Formula; Case; Method; Remark; Result
cobalt at the [1-10] tilt Σ3 (111) symmetric coincidence-site-lattice grain boundary in BCC W; most compressed W substitutional site, solute coverage 1/0.70 nm⁻²; DFT-r2SCAN; this method missed its lab check; E_seg relative to a substitutional site in bulk W (negative if bound) -1.36 eV
F at the coincidence interface of W(001) with TiN(001); one solute atom per 0.80 nm², matched at 8:9 surface cells, rotated by 45°, TiN strained by -0.2% and -0.2%; DFT-r2SCAN; "not checked against measurements; an idealized interface, with no sites tried inside the TiN"; segregation energy at the preferred site with respect to the substitutional position in bulk W (negative = exothermic) -5.17 eV